First-principles data

amorphous HfO2 film surface with an areal OH density of 6.7/nm², tris(cyclopentadienyl)lanthanum adsorbed on a full inhibitor layer of aniline (bound by aniline + OH* → C6H6N* + H2O; 4.2 per nm²), 1.19 nm² cell by optB88-vdW//r2SCAN+rVV10 (remark: not checked against measurements; one patch of a glass that a learned potential made) -> molecular ΔE_ads (negative for binding) -1.13 eV